DFT results

Task: estimate the HSE06 ΔSCF result for an O atom (bonded to 2 Si at 1.61 to 1.68 Å with an angle of 148°; 3.4 Å from the defect's centre; 0.5 Å into the amorphous SiO2 from the interface) at a Si dangling bond (backed by three Si, a centre of the Pb family) (charge -1; 0.6 Å into the Si from the interface) in a stack of nitrided SiO2/Si(110) (remark: atoms' shifts narrowly missed their lab check; one small model of the interface).
Answer: E_B(O 1s, with defect) − E_B(O 1s, same atom without defect) -0.59 eV

Q: What does ωB97M-V//r2SCAN+rVV10 give for the reaction O-H* + Hf(NEtMe)4 → O-Hf(NEtMe)3* + HNEtMe (Hf(NEtMe)4 = tetrakis(ethylmethylamido)hafnium) at a full inhibitor layer of aniline (bound by aniline + OH* → C6H6N* + H2O; 4.2 per nm²), less one molecule per cell, on amorphous HfO2 with 6.7 OH per nm² (1.19 nm² cell) (remark: not checked against measurements; a surface atom is drawn up, over an unknown barrier; an unconfirmed saddle; crowded by its periodic images; one patch of a glass that a learned potential made)?
A: The barrier height measured from the adsorbed state is 1.46 eV.

Task: estimate the r2SCAN+rVV10//rev-vdW-DF2 result for SiHN(CH3)2 dissociation into N(CH3)2 and SiH on the Si-terminated (011) surface of MnP-type RhSi (lattice axes b < a < c) (remark: not checked against measurements).
Answer: reaction energy for separately adsorbed reactants and products 0.60 eV

Task: estimate the RPBE//rev-vdW-DF2 result for Rh2Si(102) (Pnma, no. 62) (outer planes as cut: Rh/Rh/Rh/Si at depths of 0.0/0.4/0.9/1.1 Å, axes: 5.5 × 3.9 × 7.4 Å) (remark: not checked against measurements).
Answer: surface energy (at mid-range chemical potentials) 1.73 J/m^2

Task: estimate the CCSD(T)//PBE0-D3(BJ) result for the gas-phase reaction CH3Cl → CH2Cl + H.
Answer: BDE_298 414.6 kJ/mol

Task: estimate the r2SCAN+rVV10 result for polar orthorhombic (Pca21) HfO2 with Ti on 6.25% of the cation sites ((001) film at 0% biaxial strain, one quasi-random Hf30Ti2O64 cell, single domain, axis 1 the long one and 3 along the polarization as counted from fluorite) (remark: not checked against measurements).
Answer: e33 -1.57 C m⁻², e31 -2.19 C m⁻², e32 -1.76 C m⁻², e15 -0.38 C m⁻² and e24 0.65 C m⁻²

Q: What does rev-vdW-DF2//r2SCAN+rVV10 give for the reaction N(g) → N(surface) on N-adsorbed Cu(111) (θ = 9.1 N/nm², initially adsorbate-free surface) (0.66 nm² supercell) (remark: r2SCAN+rVV10 missed its lab check; a rebuilt layer, which a real surface needn't reach)?
A: The cumulative average reaction energy up to this coverage, starting from zero is -4.22 eV.

Task: estimate the optB88-vdW//rev-vdW-DF2 result for NiF3 (R-3) (remark: not checked against measurements; open d shells are described poorly without a U).
Answer: formation energy -1.76 eV per atom

Q: What does DFT-r2SCAN give for an O atom (bonded to 3 In and 1 Zn at 1.98 to 2.20 Å) in amorphous In-Ga-Zn oxide (In:Ga:Zn = 3:1:2) (defect-free, quenched sample 3) (remark: such values missed their lab check; a learned potential made the glass)?
A: The ¹⁷O QCC (C_Q) is 1.18 MHz and the asymmetry parameter η of the electric field gradient tensor is 0.86.

Q: What does r2SCAN+rVV10 give for the reaction MoOF4 → MoOF3* + F* at a full inhibitor layer of bis(dimethylamino)dimethylsilane (bound by SiMe2(NMe2)2 + H* → SiC4H12N* + C2H7N; 1.8 per nm²) on amorphous Al2O3 with 7.2 OH per nm² (1.11 nm² cell) (remark: one patch of a glass that a learned potential made; the slab has a lower form)?
A: The reacting Mo···O separation at the transition state is 2.02 Å, the reacting F···Al separation at the transition state is 2.53 Å, the reacting Mo···F separation at the transition state is 1.96 Å and the reacting O···Al separation at the transition state is 1.89 Å.

Task: estimate the RPBE result for the Σ5 (430)/(100)[001] asymmetric tilt grain boundary in bcc Mo (remark: not checked against measurements).
Answer: separation work 3.93 J/m^2

Task: estimate the DFT-HSE06 result for an O vacancy near the interface of SiO2 deposited on the polar faces of GaN (interface 2 between GaN (N face, (000-1)) and amorphous SiO2, 1.4 Å into the SiO2, 2 Si nearest neighbours) (remark: one site in one model; one charge is only metastable; includes a wider rearrangement of the stack; not converged with the cell's size; this method missed its lab check).
Answer: +2/+1 CTL relative to the GaN VBM 3.72 eV, trap level (+2/+1) below E_C of GaN -0.51 eV, thermodynamic transition level ε(+2/+1) relative to the valence band maximum of amorphous SiO2 4.76 eV and E_C − E_t (+2/+1, a-SiO2) 2.71 eV

Q: What does PBE0-D3(BJ)//ωB97X-D3(BJ) give for the gas-phase dissociation Rh(MeCp)(CO) → Rh(CO) + MeCp (remark: not checked against measurements; a ground state's spin is unsure)?
A: The bond dissociation energy at 0 K is 2.90 eV.

Task: estimate the RPBE result for the FCC Rh grain boundary (Σ9, asymmetric tilt, axis [1-10], planes (5 5 11)/(1 1 13)) (remark: not checked against measurements; may depend on the cell's size).
Answer: separation work 3.34 J/m^2

Q: What does B2GP-PLYP-D3(BJ)//ωB97X-D3(BJ) give for the process e⁻ + Sn(SiH3)4 → Sn(SiH3)3⁻ + SiH3 (DEA, gas phase) (remark: not checked against measurements)?
A: The thermochemical onset at 0 K is 0.21 eV.

Q: What does r2SCAN-D4//ωB97X-D3(BJ) give for the gas-phase ion-pair formation e⁻ + AsHMe2 → AsHMe⁺ + CH3⁻ + e⁻ (remark: not checked against measurements)?
A: The thermochemical onset at 0 K is 11.29 eV.

Task: estimate the B3LYP-D4/C-PCM with no outer waters result for aqueous-phase [SiF5(H2O)]− (oct., spin mult. 1).
Answer: shortest Si–F bond length 1.667 Å, Si–F bond length (max) 1.688 Å and Si–OH₂ distance 2.010 Å

Q: What does LAK on r2SCAN geometries give for an In atom (neighbours O at 2.16, 2.29, 2.32, 2.39 and 2.52 Å; nearest metal Ga at 3.06 Å; 2.62 Å from the defect) with the most spin in its sphere at an O vacancy (charge +1; the missing O was bonded to 1 In, 1 Ga and 1 Zn; nearest metals Ga at 1.9 Å, Zn at 2.0 Å, In at 2.6 Å, In at 3.1 Å and Ga at 3.4 Å) in amorphous 1:2:1 indium-gallium-zinc oxide (remark: a learned potential made the glass; this form is never the stable one in HSE06)?
A: The site-projected s spin magnetisation (PAW sphere) is 0.234 electrons, the α minus β p-electron population in the atom's PAW sphere is 0.069 electrons and the d-projected spin population within the atomic PAW sphere is -0.004 electrons.

Task: estimate the rev-vdW-DF2 result for SiCl2SiCl3/ScSi(010) (Sc/Si-terminated, axis convention c < a < b) (remark: a bond is so stretched that an adsorbate may be little more than its pieces).
Answer: shortest Cl–Sc bond length between adsorbate and surface 2.51 Å, shortest Si–Sc bond length between adsorbate and surface 2.71 Å, shortest Si_ads–Si_surf distance 2.73 Å, largest Cl-Si bond length inside the adsorbate 2.31 Å and Si–Si bond distance in the adsorbate 2.40 Å

Task: estimate the r2SCAN+rVV10 result for the reaction N-H* + GeH4 → N-GeH3* + H2 on a-Si2N2O with NH2, OH and NH surface densities of 1.7, 3.4 and 3.4 nm⁻² (surface cell area 1.18 nm²) (remark: this method missed its lab check on barriers; its edge-sharing tetrahedra may be unusually reactive; one patch of a glass that a learned potential made; the slab has a lower form).
Answer: barrier height measured from the adsorbed state 1.85 eV and E_TS − E(separated reactants) 1.56 eV

Q: What does r2SCAN with HSE06 band edges give for K_i in B-Ta2O5 (optimal growth conditions for doping, K at -2.1 eV on a chemical-potential scale where the pure element is 0) (remark: a lower state may be missing; not checked against measurements)?
A: The defect formation energy of the +1 charge state for E_F at the valence band edge is -0.26 eV, the defect formation energy of the 0 charge state for E_F at the valence band edge is 4.45 eV and the defect formation energy E^f for a mid-gap Fermi level is 2.11 eV.

Task: estimate the r2SCAN+rVV10 result for ferroelectric t-PbTiO3(001) (P4mm) between (001)-oriented platinum plates with no voltage across them (17 cation planes thick, ending in PbO, fcc Pt strained to fit the film, abrupt single-domain model, with Ca in place of all the outermost cations at its top interface, polarized toward the top interface, at the interface that the polarization points toward) (remark: not checked against measurements).
Answer: distance along the interface normal from the film's last cations to the 1st electrode layer 2.72 Å, buckling of the first electrode layer 0.09 Å, Bader charge per unit area of the electrode half nearer the interface -2.21 e/nm², average net Bader charge of the outermost O in the film -1.21 e and maximum O–cation rumpling at the film's termination (positive for O outward) 0.01 Å

Task: estimate the transition-state theory on rev-vdW-DF2//r2SCAN+rVV10 result for the reaction CBr4(g) → CBr3* + Br* (dissociative adsorption; CBr3 goes to the As atom and Br to the Ga atom) at the two atoms of one dimer (bare Ga and bare As) on clean GaAs(001)-c(4×4)α (the dimer is the middle one of its block, 1.28 nm² cell) (remark: r2SCAN+rVV10 missed its lab check on barriers).
Answer: log10 of the reaction rate per free site in s⁻¹ from the gas at 1 Torr and 400 °C 4.1, log10 of the reaction rate per free site in s⁻¹ from the gas at 1 Torr and 550 °C 3.7, log10 of the reaction rate per free site in s⁻¹ from the gas at 1 Torr and 700 °C 3.4, base-10 logarithm of the rate constant (s⁻¹) at 400 °C, with the adsorbed state as the initial state 10.7, base-10 logarithm of the rate constant (s⁻¹) at 550 °C, with the adsorbed state as the initial state 11.1 and base-10 logarithm of the rate constant (s⁻¹) at 700 °C, with the adsorbed state as the initial state 11.3

Q: What does r2SCAN+rVV10 give for HF adsorbed on GaN(0001), with H on three in four of the top Ga atoms (molecular adsorption, coverage 0.95 nm⁻²) (remark: the slab has an unscreened polarization field)?
A: The surface preparation energy (distortion to the adsorption geometry) is 0.19 eV, the E(adsorbate in adsorbed geometry) − E(relaxed free adsorbate) is 0.12 eV, the adsorbate-slab interaction energy, excluding deformation energies is -1.19 eV, the nonlocal vdW term of the adsorption energy is -0.11 eV, the ΔZPE_ads is 0.06 eV and the top harmonic vibrational wavenumber of the adsorbate is 2697 cm-1.

Task: estimate the RPBE result for the twin boundary with (411) boundary plane in WSi2 (C11b structure) (remark: not checked against measurements; the cut leaves faces that lie above the crystal's plain ones).
Answer: separation work 3.18 J/m^2

Q: What does HSE06 on r2SCAN geometries give for an O atom (neighbours Ga at 1.92 Å (which has 4 O), In at 2.12 Å (5 O), In at 2.15 Å (5 O); 2.53 Å from the defect) at an O vacancy (charge 0; the missing O was bonded to 3 Ga; nearest metals Ga at 1.5 Å, Ga at 1.7 Å, Ga at 2.5 Å, In at 3.0 Å and Ga at 3.3 Å) in amorphous In-Ga oxide (In:Ga = 1:1) (remark: such values missed their lab check; a learned potential made the glass; the sign means little, as η is near 1)?
A: The ¹⁷O QCC (C_Q) is 4.05 MHz and the asymmetry parameter η of the electric field gradient tensor is 0.90.

Task: estimate the PBE0-D3(BJ)//ωB97X-D3(BJ) result for the gas-phase dissociative ionization e⁻ + MgCpBr → MgCp⁺ + Br + 2 e⁻ (remark: not checked against measurements).
Answer: thermochemical onset at 0 K 10.82 eV

Task: estimate the LDA on r2SCAN+rVV10 geometries result for a free-standing (001) film of 6 cation layers cut from polar orthorhombic (Pca21) ZrO2 (polar axis c, 1×2 cell, with 2 × (OH⁻ added on the positive face and H⁺ added on the negative face), doped with 2 Al for Zr and 1 O vacancy per 53 Å² cell, dopants in the middle layers) (remark: not checked against measurements; the doped film is only metastable; sensitive to the arrangement of H; its sign can depend on which middle layer the dopants took).
Answer: change in vacuum-level offset upon doping (positive-polarization face minus negative-polarization face) 0.25 eV

Task: estimate the a mean-field microkinetic model on rev-vdW-DF2 (worse than guessing on published processes) result for thermal ALD of Ru on Ru(0001) from Ru(cymene)(tmm), then CH3CH2I, then H2 (doses: 10 Pa for 2 s then 100 Pa for 10 s then 100 Pa for 10 s, with 5 s purges, cymene: p-cymene, tmm: trimethylenemethane) (remark: this model missed its lab check; the model has no sink for the precursor's carbon, so any that stays limits growth; no growth of Ru, with solid C favoured; that may be false, as this functional puts deposition too far uphill).
Answer: net Ru deposition per ALD cycle at 300 °C 0.10 atoms/nm²

Task: estimate the DFT-PBEsol result for w-GaN:Sc with Sc at 41.7% of cation sites ((0001) film, -2% epitaxial strain, one Ga28Sc20N48 SQS supercell, single-domain state) (remark: the same calculation in r2SCAN+rVV10 missed its lab check).
Answer: piezoelectric charge constant d33,f of a clamped film, perpendicular to the film plane 4.88 pm/V

Task: estimate the harmonic transition-state theory on r2SCAN+rVV10//rev-vdW-DF2 result for the reaction star-C4* → CCC* + C* on Si-terminated PtSi(011) (axes b < a < c) (star-C4: three bare carbon atoms around a fourth) (remark: the same calculation in rev-vdW-DF2 missed its lab check on barriers; the surface itself rearranges).
Answer: log₁₀ of the forward rate constant k_f (s⁻¹) at 200 °C 6.3, log₁₀ of the forward rate constant k_f (s⁻¹) at 300 °C 7.5, log₁₀ of the forward rate constant k_f (s⁻¹) at 400 °C 8.4 and log₁₀(k_−1/s⁻¹), reverse step, per site with θ = 1 for each reacting adsorbate, T = 300 °C -0.9

Q: What does DFT-r2SCAN give for a C dangling bond (backed by three Si, a C adatom over a second-layer C) near the interface of SiO2 on the polar faces of 4H-SiC (0.4 Å into a-SiO2 from interface 1, SiO2/4H-SiC(0001) (Si face)) (remark: one site in one model; the same calculation in HSE06 missed its lab check)?
A: The trap energy E_T − E_V for the +1/0 transition, with E_V of 4H-SiC is 2.00 eV.